Calculated properties

Calculations on F at a substitutional site (FC) in a sheet of C (1 of 32 replaced) with PW91 (remark: doubtful) yield a total magnetization of the cell of 0.332 μB and a maximum atom-resolved spin moment of 0.049 μB.

Calculations on a (100)-oriented Ti2LaKO6 surface (space group I-42m) (5.5 Å slab) with DFT (PBE) yield a VBM depth below vacuum of 4.96 eV.

Calculations on SnGe2 (space group C2/m) with r2SCAN meta-GGA yield a volume per atom of 26.7 Å3/atom.

With MACE-MPA-0 (machine-learned potential), we obtain for GaScIn2O6 (space group R3) a shear modulus (VRH average) of 70.48 GPa, a Hill Young's modulus E_H of 184.9 GPa, a largest normal-mode wavenumber at the simulation cell's Brillouin-zone center of 612.4 1/cm, an E_mix (ref. InScO3 and InGaO3, both R3c) of 8.342 meV atom⁻¹, an isotropic Poisson ratio (VRH) of 0.312 and an isotropic aggregate V_P of 6.510 km s⁻¹.

Calculations on the (010) surface of TiSiO4 (space group Pmc21) (15.3 Å film) with SCAN yield a CBM depth below vacuum of 3.34 eV.

Calculations on a 2D form of BAs (space group P6_3/mmc) (3-layer-thick film) with rev-vdW-DF2 yield a CBM depth below vacuum of 5.08 eV.

With DFT-LDA, we obtain for a 2D form of GeS a VBM depth below vacuum of 4.80 eV.

With r2SCAN meta-GGA, we obtain for a neutral Mn vacancy (VMn) in galaxite (Al2MnO4) (cell size N_atoms = 56) an average nearest-neighbor outward relaxation at the defect site of 0.065 Å and a maximum host-atom displacement Δr_max of 0.065 Å.

As measured, Y2O3 (Ia-3) has an electron affinity of 1.84 eV. With DFT-LDA, we obtain for a (0001)-oriented hexagonal Y2O3 surface (space group P-3m1) (5.9 Å slab) a CBM depth below vacuum of 2.83 eV.

Calculations on a (11-20)-oriented PbHCl surface (space group P6_3/mmc) (5.9 Å slab) with DFT (PBE) (remark: doubtful: it includes the strain energy of another functional's geometry) yield a surface energy σ of 0.13 J m⁻².

With DFT-LDA, we obtain for a (100)-oriented MoP2 surface (space group C2/m) (7.4 Å slab) a near-Fermi-level density of states (DOS, window half-width ≈ 0.2 eV) of 0.436 states/eV per atom.

Calculations on NiPdCoRuSi8 (space group Cm) with r2SCAN meta-GGA yield a volume per atom of 14.1 Å3/atom.

With DFT (PBEsol), we obtain for an As substitutional on O (AsO) in alpha-Ga2O3 (space group R-3c) (x_As = 8.33%) a total magnetization of the cell of 0.998 μB and a maximum atom-resolved spin moment of 0.328 μB.

Calculations on a (10-10)-oriented NbTaC2 surface (space group R-3m) (5.4 Å slab) with DFT (PBEsol) yield a near-Fermi-level density of states (DOS, window half-width ≈ 0.2 eV) of 0.387 states/eV per atom.

Calculations on Sn2Pb2P2BrCl (space group P2/m) with DFT (PBEsol) yield a bulk elastic modulus of 47 GPa.

Calculations on CuSnO2 (space group P4mm) with LDA+U yield a near-Fermi-level density of states (DOS, window half-width ≈ 0.2 eV) of 0.501 states/eV per atom and an avg. Fermi velocity v_F of 2.964 10⁵ m/s.